{"formula": "Fm-3m Al(100) on Pnma TaVO5(100)", "xc": "r2SCAN+rVV10 with HSE06 band edges", "remark": "this method failed a lab check: a barrier's change between two metals on one substrate", "Ec − EF at the interface [eV]": 0.0160, "EF − Ev at the interface [eV]": 3.48}
{"formula": "tetragonal SnO2 (100) covered by cubic K (110)", "xc": "r2SCAN+rVV10 with HSE06 band edges", "remark": "this method failed a lab check: a barrier's change between two metals on one substrate", "Ec − EF at the interface [eV]": -0.539, "EF − Ev at the interface [eV]": 3.39}